Task: estimate the PBEsol result for TaN [P-6m2] (WC-type structure, in shear on (0001) along [1-100], other stresses relaxed) (remark: the same calculation in r2SCAN missed its lab check).
Answer: theoretical strength in shear τ$_{th}$ (first local maximum of the Cauchy stress) 28.6 GPa

Q: What does RPBE give for an ordered alloy with C on 1 of 16 Si sites in Si [Fd-3m] (neutral Si15C cell of symmetry F-43m, in shear on (111) along [11-2], other stresses relaxed) (remark: not checked against measurements; earlier instabilities weren't tested)?
A: The theoretical strength in shear τ$_{th}$ (first local maximum of the Cauchy stress) is 7.26 GPa, the engineering shear strain γ$_m$ corresponding to the stress maximum is 28 % and the change in ideal shear strength relative to the pure host is -6.9 %.

Task: estimate the r2SCAN result for AlN [P6$_3$mc] (wurtzite, (0001)[1$\bar{1}$00] shear at a fixed hydrostatic pressure of 4 GPa, other stress components relaxed, stress and strain relative to the hydrostatic state) (remark: not checked against measurements).
Answer: theoretical strength in shear τ$_{th}$ (first local maximum of the Cauchy stress) 21.5 GPa and engineering shear strain γ$_m$ corresponding to the stress maximum 28 %